ε-Ti2N, (100) surface, 5.0 Å thin film by PBE -> E_surf 2.63 J/m^2